Calculated properties

| Compound | Symmetry | System | Method | Remark | Result |
|---|---|---|---|---|---|
| RhIr3O8 | Cmmm, orthorhombic | - | LDA | - | longest O bond length in the first coordination shell 1.982 Å |
| Al3As2PO12 | C2, monoclinic | -1.6% uniaxial strain along [001] | PBE | - | longest O bond length in the first coordination shell 1.768 Å; mean strain normal to the load axis 0.388 % |
| WMoO6 | Cmmm, orthorhombic | - | r²SCAN | - | longest O bond length in the first coordination shell 1.907 Å |
| Sr2ZrRuO6 | C2/m, monoclinic | -1.6% uniaxial strain along [001] | PBE | - | longest O bond length in the first coordination shell 2.092 Å; mean strain normal to the load axis 0.542 % |
| GeSiO4 | Fmmm, orthorhombic | at 8 GPa | r²SCAN | - | longest O bond length in the first coordination shell 1.694 Å; volumetric strain -6.005 % |
| Ca2V2O5 | Pbam, orthorhombic | -1.2% uniaxial strain along [100] | PBE | not the ground state | longest O bond length in the first coordination shell 1.955 Å; mean strain normal to the load axis 0.396 % |
| YScTaNbO8 | P2 | -3.6% uniaxial strain along [001] | r²SCAN | - | longest O bond length in the first coordination shell 2.488 Å; mean strain normal to the load axis 1.217 % |
| PdCrO2 | C2/m, monoclinic | +1% biaxial strain in the (001) plane | PBEsol | - | longest O bond length in the first coordination shell 1.996 Å; out-of-plane strain normal to (001) -0.577 % |